Relaxed structures from a DFT study of O on C's site at the Si core of the basal 90° Shockley partial in SiC (P63mc)

They can include metastable forms and reference structures, such as a clean host or a free molecule. Learned potentials proposed many of the starting structures, and made any amorphous part.

The defect in the dipole's cell (C447OSi448), relaxed in r2SCAN:
896
Lattice="19.5304 -20.1947 -1.4829 17.7455 20.1947 1.5496 0 0 12.3107" pbc="T T T"
C 7.014 -2.979 -0.083
Si 5.336 -2.252 -0.1
C 19.106 -17.97 -0.017
Si 20.903 -17.345 -0.024
C 20.983 -15.45 -0.003
C 15.681 -15.428 0.005
Si 17.461 -14.803 0.005
Si 22.776 -14.825 0
C 17.496 -12.909 0.02
C 22.814 -12.92 0.024
Si 15.737 -12.275 0.023
Si 21.042 -12.285 0.023
Si 26.389 -12.31 0.045
C 10.428 -10.412 0.028
C 15.734 -10.397 0.037
C 21.051 -10.39 0.039
C 26.399 -10.394 0.049
Si 13.965 -9.776 0.037
Si 19.273 -9.758 0.041
Si 24.62 -9.744 0.045
C 8.648 -7.95 0.006
Si 10.42 -7.353 0.039
C 31.817 -5.319 0.037
Si 6.936 -4.851 -0.032
Si 28.181 -4.566 0.043
C 33.743 -2.813 0.012
C 28.172 -2.592 0.026
Si 31.97 -2.153 0.009
C 13.94 -7.9 0.052
C 19.249 -7.863 0.056
C 24.616 -7.828 0.056
C 29.974 -7.823 0.052
Si 15.697 -7.257 0.059
Si 21.023 -7.228 0.058
Si 26.401 -7.172 0.057
C 10.412 -5.507 0.061
C 15.643 -5.375 0.08
C 20.966 -5.338 0.073
C 26.384 -5.253 0.064
Si 12.139 -4.816 0.082
Si 17.392 -4.726 0.08
Si 22.737 -4.69 0.074
C 12.083 -2.933 0.128
C 17.274 -2.834 0.098
C 22.613 -2.798 0.089
Si 15.48 -2.217 0.114
Si 20.787 -2.185 0.09
Si 26.21 -2.068 0.089
C 15.25 -0.333 0.139
C 20.555 -0.302 0.099
Si 18.758 0.323 0.104
Si 24.008 0.364 0.119
Si 10.321 -2.405 0.154
C 25.776 -0.221 0.169
Si 13.425 0.28 0.19
C 9.897 -0.573 0.451
C 8.31 -0.557 1.101
Si 7.891 -2.389 1.442
C 2.937 -0.317 1.423
Si 4.762 0.294 1.371
C 4.94 2.185 1.435
Si 6.779 2.77 1.44
Si 18.248 -17.335 1.525
C 23.657 -15.469 1.535
C 18.326 -15.441 1.539
Si 14.828 -14.777 1.541
Si 20.11 -14.811 1.54
Si 7.766 -7.348 1.539
C 7.781 -5.494 1.522
C 4.441 -2.875 1.452
Si 2.717 -2.213 1.458
Si 34.676 -2.188 1.546
Si 29.214 -2.048 1.55
C 34.891 -0.293 1.524
C 29.622 -0.199 1.471
Si 36.69 0.331 1.522
Si 31.401 0.364 1.512
C 31.586 2.267 1.535
Si 28.118 2.477 1.539
Si 33.361 2.871 1.54
C 6.82 4.679 1.495
Si 10.43 10.442 1.543
C 15.803 12.309 1.534
C 21.102 12.284 1.535
Si 17.586 12.932 1.531
Si 22.872 12.888 1.536
Si 12.244 12.976 1.532
C 17.649 14.824 1.513
C 22.911 14.764 1.513
Si 14.102 15.485 1.514
Si 19.438 15.452 1.506
C 19.56 17.349 1.477
Si 17.816 17.995 1.483
C 14.852 -12.895 1.559
C 20.15 -12.912 1.559
C 25.488 -12.943 1.576
Si 13.094 -12.267 1.569
Si 18.383 -12.282 1.561
Si 23.713 -12.292 1.567
C 13.086 -10.406 1.571
C 18.387 -10.394 1.577
C 23.725 -10.387 1.581
Si 11.314 -9.801 1.572
Si 16.615 -9.763 1.579
Si 21.943 -9.752 1.581
Si 27.292 -9.742 1.591
C 11.301 -7.944 1.578
C 16.587 -7.875 1.595
C 21.927 -7.849 1.595
C 27.297 -7.815 1.594
Si 13.054 -7.295 1.593
Si 18.352 -7.241 1.598
Si 23.708 -7.206 1.597
Si 29.081 -7.165 1.59
C 13.018 -5.423 1.617
C 18.293 -5.354 1.615
C 23.664 -5.309 1.609
C 29.095 -5.232 1.583
Si 9.543 -4.915 1.602
Si 14.752 -4.75 1.623
Si 20.053 -4.712 1.615
Si 30.929 -4.661 1.575
Si 25.446 -4.641 1.609
C 19.929 -2.819 1.63
C 31.008 -2.766 1.556
C 25.343 -2.747 1.625
Si 18.123 -2.2 1.637
Si 23.479 -2.151 1.629
C 17.91 -0.315 1.648
Si 21.396 0.336 1.639
C 10.509 2.087 1.646
C 15.934 2.203 1.639
C 21.238 2.232 1.619
C 26.333 2.415 1.608
Si 12.302 2.771 1.642
Si 17.697 2.837 1.624
Si 22.977 2.873 1.615
C 12.236 4.674 1.6
C 17.614 4.727 1.6
C 22.923 4.763 1.595
O 28.178 5.038 1.563
Si 8.627 5.29 1.56
Si 14.02 5.333 1.597
Si 19.378 5.365 1.594
Si 24.655 5.436 1.589
Si 29.983 5.474 1.562
C 8.636 7.222 1.554
C 13.992 7.241 1.575
C 19.34 7.259 1.576
C 24.641 7.303 1.576
C 29.943 7.314 1.571
Si 12.204 7.867 1.567
Si 17.558 7.88 1.573
Si 22.862 7.897 1.574
Si 28.179 7.939 1.572
C 12.207 9.779 1.55
C 17.552 9.771 1.555
C 22.857 9.767 1.56
Si 15.777 10.408 1.551
Si 21.087 10.398 1.554
Si 26.394 10.386 1.566
C 9.559 -3.086 1.665
C 14.65 -2.859 1.651
Si 12.867 -2.258 1.676
C 23.178 -0.276 1.65
Si 16.101 0.31 1.668
Si 26.585 0.528 1.708
C 12.575 -0.376 1.757
Si 10.704 0.188 1.889
Si 7.493 0.209 2.749
C 5.623 -0.359 2.881
Si 6.936 -4.851 3.046
C 7.014 -2.979 2.994
Si 5.336 -2.252 2.978
C 32.262 -0.266 3.047
Si 2.078 0.321 2.971
C 7.686 2.107 2.969
C 2.244 2.214 2.992
Si 4.057 2.828 2.983
Si 5.931 5.335 3.035
C 20.293 14.807 3.049
Si 22.072 15.423 3.044
Si 16.782 15.465 3.049
C 16.903 17.362 3.027
C 19.108 -17.969 3.061
Si 20.904 -17.345 3.054
C 15.679 -15.424 3.077
C 20.983 -15.45 3.075
Si 17.46 -14.801 3.079
Si 22.776 -14.825 3.078
C 17.497 -12.907 3.097
C 22.814 -12.919 3.101
Si 15.738 -12.275 3.102
Si 21.042 -12.284 3.101
Si 26.389 -12.31 3.122
C 10.428 -10.416 3.104
C 15.735 -10.397 3.114
C 21.051 -10.39 3.117
C 26.399 -10.393 3.127
Si 13.964 -9.777 3.116
Si 19.273 -9.758 3.119
Si 24.62 -9.743 3.123
C 8.648 -7.951 3.084
C 13.94 -7.9 3.129
C 19.249 -7.863 3.134
C 24.616 -7.828 3.133
C 29.975 -7.823 3.13
Si 10.42 -7.354 3.117
Si 15.697 -7.257 3.137
Si 21.023 -7.228 3.136
Si 26.401 -7.171 3.135
C 10.412 -5.507 3.139
C 26.385 -5.252 3.142
C 31.819 -5.321 3.114
Si 28.183 -4.565 3.122
C 33.747 -2.814 3.09
C 28.177 -2.591 3.108
Si 31.977 -2.152 3.087
Si 34.048 0.342 3.062
Si 28.8 0.476 3.065
C 34.21 2.238 3.075
C 29.017 2.384 3.092
Si 9.544 2.695 3.138
Si 30.767 2.923 3.071
C 9.528 4.629 3.117
C 14.935 4.711 3.141
C 20.276 4.739 3.136
C 25.566 4.833 3.111
C 30.777 4.811 3.084
Si 11.32 5.299 3.13
Si 16.709 5.354 3.135
Si 22.029 5.382 3.131
C 11.31 7.222 3.108
C 16.672 7.252 3.115
C 21.996 7.268 3.115
C 27.298 7.325 3.102
Si 9.531 7.869 3.093
Si 14.884 7.874 3.111
Si 20.217 7.884 3.112
Si 25.509 7.919 3.112
C 9.537 9.791 3.082
C 14.883 9.772 3.093
C 20.209 9.768 3.096
C 25.513 9.774 3.106
Si 13.106 10.418 3.087
Si 18.438 10.404 3.091
Si 23.735 10.388 3.098
C 13.129 12.328 3.073
C 18.46 12.299 3.073
C 23.741 12.259 3.08
Si 14.922 12.944 3.07
Si 20.235 12.919 3.07
C 14.981 14.839 3.054
C 15.643 -5.375 3.157
C 20.967 -5.338 3.15
Si 12.139 -4.817 3.16
Si 17.392 -4.726 3.158
Si 22.738 -4.689 3.152
C 12.083 -2.933 3.205
C 17.274 -2.834 3.176
C 22.615 -2.797 3.167
Si 10.321 -2.405 3.232
Si 15.48 -2.217 3.192
Si 20.789 -2.185 3.169
Si 26.213 -2.065 3.162
C 15.25 -0.333 3.218
C 20.56 -0.302 3.181
C 25.791 -0.223 3.229
Si 18.76 0.323 3.184
Si 24.02 0.36 3.19
C 13.243 2.172 3.193
C 18.599 2.216 3.165
C 23.848 2.262 3.159
Si 15.017 2.819 3.174
Si 20.351 2.85 3.157
Si 25.546 2.962 3.166
Si 27.274 5.496 3.152
Si 13.425 0.28 3.268
C 9.897 -0.573 3.528
C 8.31 -0.557 4.179
Si 4.762 0.294 4.449
C 4.441 -2.875 4.529
Si 7.891 -2.389 4.52
Si 2.717 -2.213 4.536
C 2.936 -0.317 4.5
C 4.94 2.185 4.513
Si 6.779 2.77 4.518
C 18.015 19.892 4.541
Si 18.248 -17.333 4.603
C 23.657 -15.469 4.613
C 18.325 -15.44 4.616
Si 14.834 -14.776 4.625
Si 20.109 -14.811 4.617
C 14.858 -12.893 4.637
C 20.15 -12.912 4.636
Si 13.095 -12.27 4.643
Si 18.384 -12.282 4.639
Si 23.713 -12.292 4.645
Si 11.314 -9.805 4.649
Si 7.766 -7.348 4.617
C 7.781 -5.494 4.6
C 31.017 -2.767 4.634
Si 34.679 -2.187 4.624
Si 29.229 -2.045 4.631
C 34.897 -0.292 4.603
C 29.711 -0.208 4.562
Si 36.693 0.332 4.6
Si 31.452 0.374 4.59
C 31.593 2.278 4.609
Si 33.363 2.878 4.616
Si 28.157 2.999 4.628
C 6.82 4.679 4.573
C 28.186 4.862 4.609
Si 8.627 5.29 4.638
Si 29.951 5.453 4.644
C 8.636 7.222 4.631
C 29.954 7.32 4.649
Si 12.204 7.867 4.645
C 12.207 9.779 4.628
C 17.552 9.771 4.633
C 22.858 9.766 4.638
Si 10.43 10.442 4.621
Si 15.777 10.408 4.629
Si 21.088 10.398 4.632
Si 26.396 10.383 4.646
C 15.803 12.309 4.612
C 21.102 12.283 4.613
Si 17.586 12.932 4.609
Si 22.872 12.888 4.614
Si 12.245 12.975 4.61
C 17.649 14.824 4.59
C 22.911 14.764 4.591
Si 14.104 15.484 4.591
Si 19.438 15.452 4.583
C 19.561 17.349 4.555
Si 17.817 17.995 4.561
C 25.488 -12.943 4.654
C 13.087 -10.406 4.651
C 18.387 -10.394 4.654
C 23.725 -10.387 4.658
Si 16.614 -9.763 4.657
Si 21.943 -9.752 4.659
Si 27.292 -9.742 4.669
C 11.301 -7.946 4.656
C 16.587 -7.875 4.673
C 21.928 -7.849 4.672
C 27.298 -7.815 4.672
Si 13.054 -7.296 4.671
Si 18.352 -7.241 4.676
Si 23.708 -7.205 4.674
Si 29.082 -7.165 4.668
C 13.018 -5.424 4.694
C 18.293 -5.355 4.693
C 23.665 -5.308 4.686
C 29.098 -5.233 4.661
Si 9.543 -4.916 4.679
Si 14.752 -4.751 4.701
Si 20.053 -4.712 4.693
Si 30.933 -4.661 4.652
Si 25.448 -4.638 4.687
C 9.558 -3.086 4.743
C 14.649 -2.859 4.729
C 19.93 -2.82 4.707
C 25.35 -2.742 4.703
Si 18.123 -2.2 4.715
Si 23.487 -2.152 4.707
C 17.911 -0.315 4.726
C 23.201 -0.277 4.73
Si 16.101 0.31 4.746
Si 21.41 0.336 4.719
C 10.509 2.087 4.724
C 15.934 2.203 4.716
C 21.241 2.231 4.699
C 26.429 2.384 4.679
Si 12.302 2.771 4.72
Si 17.697 2.837 4.702
Si 22.98 2.87 4.696
C 12.236 4.674 4.677
C 17.614 4.727 4.677
C 22.929 4.761 4.667
Si 14.02 5.333 4.675
Si 19.379 5.365 4.672
Si 24.669 5.432 4.672
C 13.992 7.241 4.652
C 19.34 7.258 4.654
C 24.645 7.301 4.653
Si 17.558 7.88 4.651
Si 22.866 7.895 4.652
Si 28.185 7.927 4.657
Si 12.867 -2.258 4.753
C 12.575 -0.376 4.835
Si 26.688 0.513 4.768
Si 10.704 0.188 4.967
Si 7.493 0.209 5.827
C 5.622 -0.358 5.959
Si 2.078 0.322 6.05
Si 28.841 0.531 6.038
C 7.686 2.107 6.047
C 19.107 -17.968 6.139
Si 20.903 -17.345 6.132
Si 6.936 -4.851 6.124
C 7.014 -2.979 6.072
Si 5.335 -2.252 6.056
C 32.282 -0.263 6.132
Si 34.059 0.345 6.145
C 2.244 2.214 6.071
C 29.015 2.404 6.148
Si 4.057 2.828 6.061
Si 5.93 5.336 6.113
Si 14.922 12.944 6.148
Si 20.235 12.919 6.148
C 14.982 14.839 6.132
C 20.293 14.807 6.127
Si 22.072 15.423 6.122
Si 16.782 15.465 6.126
C 16.905 17.362 6.105
C 15.688 -15.424 6.16
C 20.981 -15.45 6.153
Si 17.462 -14.801 6.16
Si 22.776 -14.825 6.156
C 17.499 -12.907 6.176
C 22.814 -12.919 6.179
Si 15.739 -12.275 6.179
Si 21.042 -12.285 6.179
Si 26.389 -12.31 6.2
C 10.428 -10.419 6.183
C 15.735 -10.396 6.193
C 21.051 -10.39 6.194
C 26.399 -10.393 6.204
Si 13.964 -9.777 6.193
Si 19.273 -9.759 6.197
Si 24.62 -9.743 6.201
C 8.648 -7.952 6.161
C 13.94 -7.9 6.208
C 19.249 -7.863 6.212
C 24.617 -7.827 6.211
C 29.975 -7.823 6.208
Si 10.42 -7.355 6.194
Si 15.696 -7.257 6.214
Si 21.023 -7.228 6.214
Si 26.402 -7.17 6.212
C 10.412 -5.508 6.217
C 15.643 -5.375 6.235
C 20.967 -5.338 6.228
C 26.386 -5.251 6.22
C 31.82 -5.319 6.194
Si 12.139 -4.817 6.237
Si 17.392 -4.726 6.235
Si 22.738 -4.689 6.229
Si 28.185 -4.565 6.199
C 22.617 -2.797 6.244
C 33.75 -2.815 6.169
C 28.179 -2.595 6.181
Si 20.791 -2.186 6.246
Si 26.222 -2.061 6.242
Si 31.983 -2.149 6.164
C 18.6 2.216 6.243
C 34.212 2.241 6.153
C 23.863 2.256 6.232
Si 9.544 2.695 6.215
Si 20.352 2.85 6.235
Si 25.572 2.946 6.223
Si 30.769 2.937 6.154
C 9.528 4.629 6.194
C 14.935 4.711 6.219
C 20.278 4.738 6.212
C 25.55 4.822 6.202
C 30.814 4.818 6.171
Si 11.32 5.299 6.207
Si 16.709 5.354 6.213
Si 22.034 5.38 6.208
Si 27.297 5.462 6.183
C 11.31 7.222 6.186
C 16.672 7.252 6.192
C 21.998 7.267 6.193
C 27.296 7.323 6.185
Si 9.531 7.869 6.171
Si 14.885 7.874 6.189
Si 20.219 7.883 6.19
Si 25.519 7.913 6.192
C 9.537 9.791 6.16
C 14.884 9.772 6.171
C 20.209 9.767 6.174
C 25.512 9.772 6.184
Si 13.106 10.418 6.165
Si 18.438 10.404 6.169
Si 23.737 10.387 6.175
C 13.13 12.328 6.151
C 18.46 12.299 6.15
C 23.741 12.259 6.157
C 12.083 -2.933 6.283
C 17.274 -2.835 6.254
Si 10.321 -2.406 6.31
Si 15.48 -2.217 6.269
C 15.249 -0.333 6.295
C 20.565 -0.303 6.256
C 25.834 -0.218 6.31
Si 13.425 0.28 6.346
Si 18.763 0.322 6.26
Si 24.048 0.358 6.271
C 13.243 2.172 6.27
Si 15.017 2.819 6.251
C 9.896 -0.573 6.606
C 8.31 -0.557 7.257
Si 4.762 0.294 7.527
C 4.441 -2.875 7.607
Si 7.891 -2.389 7.597
Si 2.717 -2.213 7.614
C 2.936 -0.317 7.579
C 29.672 -0.19 7.593
C 4.94 2.185 7.59
Si 6.779 2.77 7.596
C 19.561 17.349 7.633
Si 17.817 17.995 7.639
C 18.016 19.892 7.62
Si 18.246 -17.334 7.682
C 23.657 -15.469 7.691
C 18.323 -15.44 7.698
Si 14.831 -14.778 7.701
Si 20.108 -14.811 7.697
C 14.856 -12.895 7.715
C 20.15 -12.912 7.715
C 25.488 -12.943 7.732
Si 13.095 -12.271 7.714
Si 18.383 -12.282 7.717
Si 23.713 -12.292 7.723
C 13.087 -10.406 7.729
C 18.387 -10.394 7.733
C 23.725 -10.387 7.736
Si 11.314 -9.806 7.724
Si 16.614 -9.764 7.735
Si 21.943 -9.752 7.736
Si 27.292 -9.742 7.746
C 11.301 -7.946 7.734
C 21.928 -7.849 7.75
C 27.298 -7.815 7.75
Si 7.766 -7.349 7.694
Si 13.054 -7.296 7.748
Si 29.082 -7.165 7.746
C 7.781 -5.494 7.677
C 29.097 -5.233 7.738
Si 30.93 -4.658 7.729
C 31.012 -2.76 7.71
Si 34.679 -2.186 7.703
Si 29.22 -2.038 7.695
C 34.9 -0.291 7.686
Si 36.694 0.332 7.681
Si 31.436 0.379 7.654
C 31.592 2.277 7.69
Si 33.362 2.879 7.694
Si 28.166 3.006 7.699
C 6.82 4.679 7.65
C 22.924 4.759 7.749
C 28.182 4.865 7.715
Si 8.627 5.29 7.715
Si 19.381 5.365 7.749
Si 24.666 5.424 7.741
Si 29.95 5.448 7.714
C 8.636 7.222 7.709
C 13.992 7.241 7.73
C 19.341 7.258 7.731
C 24.646 7.297 7.731
C 29.955 7.319 7.726
Si 12.204 7.867 7.723
Si 17.559 7.88 7.728
Si 22.869 7.893 7.729
Si 28.182 7.919 7.727
C 12.207 9.779 7.706
C 17.552 9.771 7.711
C 22.858 9.765 7.716
Si 10.43 10.442 7.699
Si 15.777 10.408 7.706
Si 21.089 10.397 7.71
Si 26.397 10.381 7.722
C 15.803 12.309 7.69
C 21.102 12.283 7.691
Si 17.586 12.932 7.686
Si 22.872 12.888 7.691
Si 12.245 12.976 7.688
C 17.649 14.824 7.668
C 22.911 14.764 7.669
Si 14.105 15.484 7.67
Si 19.438 15.452 7.661
C 16.587 -7.875 7.751
Si 18.352 -7.241 7.753
Si 23.708 -7.205 7.752
C 13.018 -5.424 7.772
C 18.293 -5.355 7.77
C 23.665 -5.308 7.764
Si 9.543 -4.916 7.757
Si 14.752 -4.751 7.778
Si 20.053 -4.712 7.77
Si 25.448 -4.638 7.764
C 9.558 -3.086 7.82
C 14.649 -2.859 7.807
C 19.93 -2.82 7.784
C 25.35 -2.742 7.781
Si 12.867 -2.258 7.831
Si 18.123 -2.201 7.792
Si 23.487 -2.152 7.783
C 17.911 -0.316 7.802
C 23.205 -0.277 7.806
Si 16.101 0.31 7.823
Si 21.412 0.336 7.793
C 10.509 2.087 7.801
C 15.934 2.203 7.794
C 21.244 2.23 7.774
C 26.431 2.384 7.764
Si 12.302 2.771 7.797
Si 17.697 2.837 7.779
Si 22.985 2.869 7.767
C 12.236 4.674 7.755
C 17.616 4.727 7.755
Si 14.02 5.333 7.752
C 12.574 -0.376 7.912
Si 26.648 0.521 7.902
Si 10.704 0.188 8.044
Si 7.493 0.209 8.905
C 5.623 -0.359 9.036
C 7.014 -2.979 9.15
Si 5.336 -2.252 9.133
Si 2.078 0.321 9.128
Si 28.822 0.53 9.083
C 7.686 2.107 9.124
C 2.243 2.214 9.148
Si 4.057 2.828 9.138
C 19.106 -17.97 9.217
Si 20.903 -17.345 9.21
C 20.982 -15.45 9.231
C 15.675 -15.426 9.243
Si 17.458 -14.802 9.241
Si 22.776 -14.825 9.234
C 8.648 -7.952 9.239
Si 6.936 -4.851 9.201
C 33.746 -2.813 9.245
Si 31.976 -2.149 9.242
C 32.259 -0.262 9.205
Si 34.046 0.345 9.221
C 34.208 2.24 9.233
C 29.006 2.396 9.23
Si 30.764 2.933 9.233
Si 5.93 5.336 9.191
Si 9.531 7.869 9.249
C 9.537 9.791 9.238
C 14.884 9.772 9.248
Si 13.106 10.418 9.243
Si 18.438 10.404 9.247
C 13.13 12.328 9.229
C 18.46 12.299 9.228
C 23.741 12.259 9.235
Si 14.922 12.945 9.226
Si 20.235 12.919 9.226
C 14.982 14.839 9.211
C 20.293 14.807 9.205
Si 22.072 15.423 9.199
Si 16.783 15.465 9.204
C 16.905 17.362 9.184
C 17.496 -12.909 9.254
C 22.814 -12.92 9.257
Si 15.737 -12.276 9.255
Si 21.042 -12.285 9.257
Si 26.389 -12.31 9.278
C 10.428 -10.417 9.263
C 15.734 -10.398 9.271
C 21.051 -10.39 9.272
C 26.399 -10.393 9.282
Si 13.964 -9.777 9.27
Si 19.273 -9.758 9.274
Si 24.62 -9.743 9.278
C 13.94 -7.901 9.286
C 19.249 -7.863 9.289
C 24.616 -7.828 9.289
C 29.975 -7.822 9.286
Si 10.42 -7.354 9.271
Si 15.697 -7.257 9.292
Si 21.023 -7.228 9.291
Si 26.401 -7.171 9.29
C 10.412 -5.507 9.294
C 15.643 -5.375 9.313
C 20.967 -5.338 9.306
C 26.385 -5.252 9.298
C 31.818 -5.318 9.27
Si 12.139 -4.817 9.315
Si 17.392 -4.726 9.313
Si 22.738 -4.689 9.306
Si 28.182 -4.566 9.274
C 17.274 -2.835 9.331
C 22.616 -2.798 9.32
C 28.174 -2.595 9.254
Si 15.48 -2.217 9.346
Si 20.79 -2.186 9.323
Si 26.216 -2.066 9.323
C 20.561 -0.303 9.33
Si 18.761 0.322 9.336
C 13.243 2.172 9.348
C 18.599 2.216 9.319
C 23.859 2.258 9.311
Si 9.544 2.695 9.293
Si 15.017 2.819 9.329
Si 20.351 2.85 9.309
Si 25.566 2.952 9.298
C 9.528 4.629 9.272
C 14.935 4.711 9.296
C 20.278 4.738 9.292
C 25.549 4.825 9.284
C 30.809 4.814 9.252
Si 11.32 5.299 9.285
Si 16.709 5.354 9.29
Si 22.034 5.381 9.285
Si 27.297 5.46 9.26
C 11.31 7.222 9.264
C 16.672 7.252 9.27
C 21.998 7.267 9.27
C 27.297 7.321 9.267
Si 14.885 7.874 9.266
Si 20.219 7.883 9.267
Si 25.52 7.912 9.266
C 20.209 9.767 9.251
C 25.512 9.771 9.261
Si 23.737 10.386 9.252
C 12.083 -2.933 9.36
Si 10.321 -2.405 9.387
C 15.249 -0.333 9.372
C 25.807 -0.22 9.411
Si 13.425 0.28 9.423
Si 24.029 0.36 9.356
C 9.897 -0.573 9.684
C 8.31 -0.557 10.334
Si 4.762 0.294 10.605
C 4.441 -2.875 10.685
Si 7.891 -2.389 10.675
Si 2.717 -2.213 10.691
C 2.937 -0.317 10.656
C 29.639 -0.2 10.66
Si 31.415 0.374 10.733
C 4.94 2.185 10.668
Si 6.779 2.77 10.673
C 6.82 4.679 10.728
C 17.649 14.824 10.746
C 22.911 14.764 10.747
Si 14.103 15.485 10.747
Si 19.438 15.452 10.739
C 19.561 17.349 10.711
Si 17.817 17.995 10.717
C 18.016 19.892 10.7
Si 18.245 -17.336 10.759
C 23.657 -15.469 10.768
C 18.324 -15.442 10.774
Si 14.826 -14.778 10.786
Si 20.109 -14.812 10.773
C 14.851 -12.897 10.794
C 20.149 -12.913 10.792
C 25.488 -12.943 10.809
Si 13.093 -12.268 10.787
Si 18.383 -12.282 10.795
Si 23.713 -12.292 10.8
C 13.085 -10.407 10.808
C 18.387 -10.394 10.81
C 23.725 -10.387 10.814
Si 11.314 -9.802 10.8
Si 16.615 -9.763 10.812
Si 21.943 -9.752 10.814
Si 27.292 -9.742 10.824
C 11.301 -7.944 10.811
C 16.587 -7.875 10.828
C 21.927 -7.849 10.828
C 27.297 -7.815 10.827
Si 7.766 -7.348 10.771
Si 13.054 -7.295 10.826
Si 18.352 -7.241 10.831
Si 23.708 -7.206 10.83
Si 29.081 -7.165 10.823
C 7.781 -5.494 10.755
C 13.018 -5.423 10.85
C 18.293 -5.355 10.848
C 23.664 -5.308 10.842
C 29.095 -5.232 10.815
Si 9.543 -4.915 10.834
Si 20.053 -4.712 10.848
Si 30.929 -4.66 10.807
Si 25.446 -4.641 10.842
C 31.007 -2.763 10.787
Si 34.675 -2.186 10.78
Si 29.212 -2.049 10.769
C 34.889 -0.292 10.762
Si 36.689 0.331 10.758
C 31.585 2.274 10.771
C 26.419 2.387 10.846
Si 22.976 2.872 10.842
Si 33.358 2.875 10.773
Si 28.153 2.99 10.776
C 12.236 4.674 10.833
C 17.614 4.727 10.832
C 22.929 4.762 10.832
C 28.183 4.855 10.823
Si 8.627 5.29 10.793
Si 14.02 5.333 10.83
Si 19.379 5.365 10.826
Si 24.669 5.432 10.815
Si 29.949 5.449 10.786
C 8.636 7.222 10.787
C 13.992 7.241 10.808
C 19.34 7.258 10.808
C 24.645 7.301 10.81
C 29.954 7.317 10.803
Si 12.204 7.867 10.8
Si 17.558 7.88 10.806
Si 22.866 7.895 10.806
Si 28.185 7.925 10.798
C 12.207 9.779 10.784
C 17.552 9.771 10.788
C 22.858 9.766 10.793
Si 10.43 10.442 10.776
Si 15.777 10.408 10.784
Si 21.088 10.397 10.787
Si 26.396 10.382 10.798
C 15.803 12.309 10.767
C 21.102 12.283 10.768
Si 17.586 12.932 10.764
Si 22.872 12.888 10.769
Si 12.244 12.976 10.766
Si 14.752 -4.75 10.856
C 9.559 -3.086 10.898
C 14.65 -2.859 10.884
C 19.929 -2.82 10.861
C 25.345 -2.745 10.86
Si 12.867 -2.258 10.908
Si 18.122 -2.2 10.869
Si 23.479 -2.153 10.862
C 17.91 -0.315 10.879
C 23.186 -0.278 10.884
Si 16.101 0.31 10.9
Si 21.4 0.336 10.871
C 10.509 2.087 10.879
C 15.934 2.203 10.871
C 21.238 2.231 10.85
Si 12.302 2.771 10.875
Si 17.697 2.838 10.856
C 12.575 -0.376 10.99
Si 26.614 0.518 10.988
Si 10.704 0.188 11.122
Si 7.493 0.209 11.982
C 5.623 -0.359 12.114
Si 2.078 0.321 12.205
Si 28.788 0.49 12.178
C 7.686 2.107 12.202
C 2.244 2.214 12.226
Si 4.057 2.828 12.216
C 32.239 -0.265 12.284
Si 34.036 0.343 12.298
C 34.206 2.237 12.31
C 29.018 2.373 12.282
Si 30.767 2.922 12.317
C 9.528 4.629 12.35
C 30.773 4.808 12.343
Si 5.93 5.335 12.268
Si 27.278 5.488 12.299
C 11.31 7.222 12.341
C 16.672 7.253 12.348
C 21.996 7.268 12.348
Si 9.531 7.869 12.326
Si 14.884 7.874 12.344
Si 20.217 7.884 12.345
Si 25.511 7.917 12.347
C 9.537 9.791 12.315
C 14.883 9.772 12.326
C 20.209 9.768 12.329
C 25.514 9.772 12.339
Si 13.106 10.418 12.32
Si 18.438 10.404 12.324
Si 23.736 10.387 12.33
C 13.129 12.328 12.306
C 18.46 12.299 12.306
C 23.741 12.259 12.313
Si 14.922 12.945 12.303
Si 20.235 12.919 12.303
C 14.981 14.84 12.288
C 20.293 14.807 12.282
Si 22.072 15.423 12.277
Si 16.782 15.465 12.282
C 16.902 17.363 12.261
C 13.243 2.172 12.426
C 18.598 2.217 12.398
C 23.844 2.264 12.383
Si 9.544 2.695 12.371
Si 15.017 2.819 12.406
Si 20.35 2.85 12.388
Si 25.54 2.966 12.363
C 14.935 4.711 12.374
C 20.276 4.739 12.369
C 25.568 4.834 12.38
Si 11.32 5.299 12.362
Si 16.709 5.354 12.368
Si 22.029 5.382 12.364
C 27.3 7.32 12.35
C 18.015 19.891 13.775
